Calculated properties

compound & space group & system & theory & volume [A^3/atom] \\
\hline
ordered NbW$_{0.5}$Mo$_{0.5}$ & Cmm2 & -0.8% strain applied along the [100] axis & DFT-PBE & 16.9 \\